Within HSE06-D3(BJ)//r²SCAN+rVV10, the reaction GaCl3(TMEDA)* + 3 H* (on O) → Ga vacancy holding 3 H + GaCl3(TMEDA)(g) (TMEDA = tetramethylethylenediamine) at a top Ga atom (originally bonded to 3 O) on adsorbate-free β-Ga<sub>2</sub>O<sub>3</sub>(010) (simulation cell with a 1.37 nm² cross-section parallel to the surface) (remark: not checked against measurements; a state may be metastable; the surface is metastable, as it has a lower form) is found to have a ΔE<sub>des</sub> of the etch product of 3.02 eV.
The reaction Zn(CH3)* + F* → Zn vacancy + ZnF(CH3)(g) at a top Zn atom (originally bonded to 5 F) on ZnF2(110) (1.65 nm² cell) was studied in HSE06-D3(BJ)//r²SCAN+rVV10 (remark: not checked against measurements), where its ΔE<sub>des</sub> of the etch product equals 2.22 eV.
The reaction Al(py)2* + 3 F* → AlF3(py)2(g) (py = pyridine) at the added Al atom (originally bonded to 5 F) on α-AlF<sub>3</sub>(01-12) + 1 AlF<sub>3</sub> (simulation cell with a 1.92 nm² cross-section parallel to the surface) was studied in rev-vdW-DF2//r²SCAN+rVV10 (remark: not checked against measurements; a state may be metastable; crowded by its periodic images), where its ΔE<sub>des</sub> of the etch product equals 3.21 eV.
Within ωB97M-V//r²SCAN+rVV10, the reaction Hf(NMe2)3* + Cl* → Hf vacancy + HfCl(NMe2)3(g) at a top Hf atom (originally bonded to 4 O and 3 Cl) on chlorinated m-HfO<sub>2</sub>(-111) with 9.2 Cl/nm² (simulation cell with a 1.31 nm² cross-section parallel to the surface) (remark: not checked against measurements; includes the strain of a crowded layer; may include a rearrangement of the surface) is found to have a ΔE<sub>des</sub> of the etch product of 1.54 eV.
Within HSE06-D3(BJ)//r²SCAN+rVV10, the reaction Zn(acnac)* + F* → Zn vacancy + ZnF(acnac)(g) (acnac = 4-iminopent-2-en-2-olate) at a top Zn atom (originally bonded to 4 F and 1 O) on F-terminated wurtzite ZnO(10-10) with 11.9 F/nm² (simulation cell with a 1.34 nm² cross-section parallel to the surface) (remark: not checked against measurements; the surface is metastable, as it has a lower form) is found to have a ΔE<sub>des</sub> of the etch product of 2.52 eV.
Within RPBE//r²SCAN+rVV10, the reaction Hf(Me2amd)* + 3 F* → Hf vacancy + HfF3(Me2amd)(g) (Me2amd = N,N'-dimethylacetamidinate) at a top Hf atom (originally bonded to 6 F) on HfF<sub>4</sub> (amorphous) (simulation cell with a 1.39 nm² cross-section parallel to the surface) (remark: not checked against measurements; one site of one small amorphous model) is found to have a ΔE<sub>des</sub> of the etch product of 0.82 eV.
Within rev-vdW-DF2//r²SCAN+rVV10, the reaction La(NMe2)* + 2 F* → La vacancy + LaF2(NMe2)(g) at a top La atom (originally bonded to 9 F) on LaF3(0001) (1.33 nm² cell) (remark: not checked against measurements) is found to have a ΔE<sub>des</sub> of the etch product of 5.03 eV.
Within HSE06-D3(BJ)//r²SCAN+rVV10, the reaction Al(py)2* + 3 F* → Al vacancy + AlF3(py)2(g) (py = pyridine) at a top Al atom (originally bonded to 2 O and 2 F) on amorphous Al2O3 with 7.2 F per nm² (1.11 nm² cell) (remark: not checked against measurements; a state may be metastable; crowded by its periodic images; one patch of a glass that a learned potential made; the surface is metastable, as it has a lower form) is found to have a ΔE<sub>des</sub> of the etch product of 3.16 eV.
The reaction Zr(hfac)4* → Zr(hfac)4(g) at the added Zr atom (originally bonded to 6 F) on β-ZrF<sub>4</sub>(100) with one added ZrF<sub>4</sub> unit (simulation cell with a 1.54 nm² cross-section parallel to the surface) was studied in ωB97M-V//r²SCAN+rVV10 (remark: not checked against measurements; a state may be metastable; crowded by its periodic images), where its ΔE<sub>des</sub> of the etch product equals 2.24 eV.
The reaction HfCl3* + F* → Hf vacancy + HfFCl3(g) at a top Hf atom (originally bonded to 6 F) on HfOF<sub>2</sub> (amorphous) (simulation cell with a 1.39 nm² cross-section parallel to the surface) was studied in rev-vdW-DF2//r²SCAN+rVV10 (remark: not checked against measurements; one site of one small amorphous model), where its ΔE<sub>des</sub> of the etch product equals 2.04 eV.
The reaction Zr(Me2amd)3* + F* → ZrF(Me2amd)3(g) (Me2amd = N,N'-dimethylacetamidinate) at the added Zr atom (originally bonded to 6 F) on β-ZrF<sub>4</sub>(100) with one added ZrF<sub>4</sub> unit (simulation cell with a 1.54 nm² cross-section parallel to the surface) was studied in HSE06-D3(BJ)//r²SCAN+rVV10 (remark: not checked against measurements; a state may be metastable), where its ΔE<sub>des</sub> of the etch product equals 2.59 eV.
The reaction ZrH3* + F* → Zr vacancy + ZrH3F(g) at a top Zr atom (originally bonded to already come out onto the surface, 6.4 Å from its site, and has 6 F) on fluorinated (-111) surface of monoclinic ZrO<sub>2</sub> with 18.0 F atoms per nm² (restructured surface, 1.33 nm² supercell) was studied in r²SCAN+rVV10 (remark: not checked against measurements; includes a rearrangement of the surface; the surface has many rebuilt forms, and lower ones may exist; the surface is metastable, as it has a lower form), where its ΔE<sub>des</sub> of the etch product equals 3.87 eV.
The reaction Mn(NH3)* + 2 Cl* → Mn vacancy + MnCl2(NH3)(g) at a top Mn atom (originally bonded to 5 Cl) on MnCl2(10-14) (1.58 nm² cell) was studied in ωB97M-V//r²SCAN+rVV10 (remark: not checked against measurements), where its ΔE<sub>des</sub> of the etch product equals 3.07 eV.
The reaction Ni(dmae)2* → Ni vacancy + Ni(dmae)2(g) (dmae = 2-dimethylaminoethoxide) at a top Ni atom (originally bonded to 5 Cl) on NiCl<sub>2</sub> (10-14) (simulation cell with a 1.44 nm² cross-section parallel to the surface) was studied in rev-vdW-DF2//r²SCAN+rVV10 (remark: not checked against measurements; another spin state is close in energy), where its ΔE<sub>des</sub> of the etch product equals 2.92 eV.
Within rev-vdW-DF2//r²SCAN+rVV10, the reaction In(HCOO)2* + F* → In vacancy + InF(HCOO)2(g) at a top In atom (originally bonded to 3 O and 3 F) on fluorinated bixbyite In2O3(111), with 3.4 F per nm² (1.78 nm² cell) (remark: not checked against measurements; a state may be metastable) is found to have a ΔE<sub>des</sub> of the etch product of 4.40 eV.
Within rev-vdW-DF2//r²SCAN+rVV10, the reaction Co(acac)* → Co(acac)(g) at the added Co atom (originally bonded to 3 Co) on Co(0001) with an adatom (simulation cell with a 1.31 nm² cross-section parallel to the surface) (remark: not checked against measurements; a state may be metastable; its electronic state is in doubt) is found to have a ΔE<sub>des</sub> of the etch product of 3.42 eV.
The reaction Sn(TMEDA)* + 4 F* → Sn vacancy + SnF4(TMEDA)(g) (TMEDA = tetramethylethylenediamine) at a top Sn atom (originally bonded to 6 F) on SnF4(001) (1.65 nm² cell) was studied in r²SCAN+rVV10 (remark: not checked against measurements), where its ΔE<sub>des</sub> of the etch product equals 3.86 eV.
Within HSE06-D3(BJ)//r²SCAN+rVV10, the reaction Co(OCH3)2* → Co vacancy + Co(OCH3)2(g) at a top Co atom (originally bonded to 5 Cl) on CoCl<sub>2</sub> (10-14) (simulation cell with a 1.49 nm² cross-section parallel to the surface) (remark: not checked against measurements) is found to have a ΔE<sub>des</sub> of the etch product of 3.64 eV.
The reaction Sc(PMe3)* + 3 F* → Sc vacancy + ScF3(PMe3)(g) at a top Sc atom (originally bonded to 5 F) on ScF3(100) at its fivefold site (1.62 nm² cell) was studied in r²SCAN+rVV10 (remark: not checked against measurements; the vacancy's form may be peculiar to r2SCAN+rVV10), where its ΔE<sub>des</sub> of the etch product equals 5.74 eV.
The reaction Al(NMe2)2* + F* → Al vacancy + AlF(NMe2)2(g) at a top Al atom (originally bonded to 4 F and 2 O) on AlOF (amorphous) (restructured surface, 1.39 nm² supercell) was studied in ωB97M-V//r²SCAN+rVV10 (remark: not checked against measurements; one site of one small amorphous model), where its ΔE<sub>des</sub> of the etch product equals 5.86 eV.
The reaction Cu(TMEDA)* + 2 Cl* → Cu vacancy + CuCl2(TMEDA)(g) (TMEDA = tetramethylethylenediamine) at a top Cu atom (originally bonded to 4 Cl) on CuCl<sub>2</sub> (001) (simulation cell with a 1.67 nm² cross-section parallel to the surface) was studied in RPBE//r²SCAN+rVV10 (remark: not checked against measurements; a lower magnetic state may exist; a state may be metastable; its electronic state is in doubt), where its ΔE<sub>des</sub> of the etch product equals -0.03 eV.
Within HSE06-D3(BJ)//r²SCAN+rVV10, the reaction MgH* + F* → Mg vacancy + MgHF(g) at a top Mg atom (originally bonded to 5 F) on MgF<sub>2</sub> (110) (simulation cell with a 1.58 nm² cross-section parallel to the surface) (remark: not checked against measurements; a state may be metastable) is found to have a ΔE<sub>des</sub> of the etch product of 5.11 eV.